First-principles data

We ran GW (G0W0@r²SCAN) on rhombohedral aluminum carbide and found that its calculated least direct gap is 3.11 eV, its quasiparticle weight at valence top is 0.78 and its quasiparticle weight at conduction bottom is 0.81.
When SnZn5Rh6 (space group No. 65) is calculated with r²SCAN, the unscreened plasma energy of free electrons is 5.86 eV, the least unscreened plasma energy over polarisations is 5.69 eV, the lowest plasmon is 18.64 eV, the sunlight absorbed by an opaque piece is 40 %, the daylight through a 10 nm film is 27 % and the width of hyperbolic range is 0.00 eV.
We ran r²SCAN on ErPm2CeN4 (space group No. 10) and found that its nearest neighbours (Ce–N) is 2.44 Å, its nearest neighbours (Er–N) is 2.44 Å and its nearest neighbours (Pm–N) is 2.55 Å.
When Al4RuNiY2 (space group No. 38) is calculated with r²SCAN, the elastic constant (C11) is 162 GPa, the elastic constant (C12) is 91.4 GPa, the elastic constant (C13) is 53.9 GPa, the elastic constant (C22) is 179 GPa, the elastic constant (C23) is 62.6 GPa and the elastic constant (C33) is 120 GPa.
When TmTbS2Cl2 (space group No. 25) is calculated with r²SCAN+rVV10 shifted to the HSE06 gap, the refractive index at 589 nm (along a) is 2.16, the refractive index at 589 nm (along b) is 2.28 and the refractive index at 589 nm (along c) is 2.06.
When PdLiIO6 (space group No. 163) is calculated with r²SCAN, the electrons per atom (filled shells, Pd 4d) is 7.9, the band centre from the valence band top (filled shells, Pd 4d) is -3.65 eV, the electrons per atom (filled shells, I 5p) is 1.5, the band centre from the valence band top (filled shells, I 5p) is -6.44 eV, the electrons per atom (filled shells, O 2p) is 4.9 and the band centre from the valence band top (filled shells, O 2p) is -2.88 eV.
When Ag5Cu (space group No. 12) is calculated with r²SCAN, the energy of formation is 0.06 eV per atom.
When YVSi (space group P4/nmm) is calculated with r²SCAN, the site moments (Y) is 0.21 μB.
We ran r²SCAN on Y5GeSi2 (space group No. 140) and found that its field gradient Vzz (Ge) is 1.87 ×10²¹ V/m², its field gradient's asymmetry (Ge) is 0.00, its quadrupole coupling size (Ge) is 8.86 MHz, its highest NQR line (Ge) is 1.48 MHz, its field gradient Vzz (Si) is 2.98 ×10²¹ V/m² and its field gradient's asymmetry (Si) is 0.48.
When MnPdPtCu (space group F-43m) is calculated with r²SCAN, the states at the Fermi level is 0.22 per eV per atom.
When MnCrYbP2 (space group No. 119) is calculated with r²SCAN, the site moments (Yb) is 0.16 μB, the site moments (Cr) is -2.61 μB, the site moments (Mn) is 3.35 μB and the site moments (P) is 0.06 μB.
When AmAgRaTe3 (space group No. 63) is calculated with r²SCAN+rVV10, the states at the Fermi level per eV per atom of its element (Ag 4d) is 0.063, the states at the Fermi level per eV per atom of its element (Ra 6d) is 0.082, the states at the Fermi level per eV per atom of its element (Am 6d) is 0.089, the states at the Fermi level per eV per atom of its element (Am 5f) is 1.71, the states at the Fermi level per eV per atom of its element (Te 5s) is 0.005 and the states at the Fermi level per eV per atom of its element (Te 5p) is 0.34.
When PtIrFe2 (space group No. 139) is calculated with r²SCAN, the permittivity at 633 nm (ε1) is 12 and the permittivity at 633 nm (ε2) is 48.
We ran r²SCAN+SOC on ThI3Cl (space group No. 12) and found that its valence spin splitting is 0.00 meV, its valence spin splitting coefficient α is 0.00 eV Å, its conduction spin splitting is 0.00 meV and its conduction spin splitting coefficient α is 0.00 eV Å.
When Zn3Zr3Hf2 (space group No. 71) is calculated with r²SCAN, the states at the Fermi level is 0.59 per eV per atom.
We ran r²SCAN on CsCuRuF6 (space group C2/c) and found that its electron density of states mass is 19 m_e, its effective density of conduction states at 300 K is 2.1e+21 per cm³, its distance to the next conduction band of its spin is 0.40 eV, its hole mass is 6.0 m_e, its hole density of states mass is 8.0 m_e and its effective density of valence states at 300 K is 5.7e+20 per cm³.